Sc5PtNi4 [P4/mmm], (110) surface, 8.9 Å film | MACE-MPA-0 (machine-learned potential) | surface energy: 1.09 J/m2
Ag2BiO3 [Pnn2, #34], substitutional P impurity at the O site (site 1 of 3), 1 of 12 replaced | r2SCAN+D3(BJ)-ATM | substitution energy: 2.47 eV
TaNiTe2 [Pmna], sheet, 2 layers | r2SCAN+rVV10 | work function: 4.41 eV
Hf2ZrW3C6 [C2/m, #12], neutral Zr-on-Hf antisite defect, 24-atom supercell | r²SCAN | density of states within about 0.4 eV of the Fermi level: 0.269 states/eV per atom
TiSSe, N substituting for S in a sheet, 1 in 12 | GGA-PBEsol | work function: 5.61 eV
Zr3C2 [R-3m, #166], neutral missing Zr atom (6-fold site), 35-atom simulation cell, C-rich chemical potentials | rev-vdW-DF2 (remark: doubtful: it includes the strain energy of another functional's geometry) | formation energy: 6.10 eV
HfZr2S2TeSe3 [Cm, #8] | r2SCAN+D3(BJ) | energy of mixing from HfZr2S2Se4 and HfZr2S2Te4 in the Cm structure: 3.882 meV/atom
CdSr3CaO5 [Cm] | HSE (remark: doubtful: it includes the strain energy of another functional's geometry) | energy of mixing from CdSr4O5 and CdCa4O5 in the C2/m structure: 14.17 meV/atom